Simulation summary

According to r²SCAN, K2Na2Zn3CdBi2Sb2 (space group Cm) has a ΔE_mix vs. P3m1 KNaCd2BiSb and P3m1 KNaZn2BiSb of 11.40 meV per atom.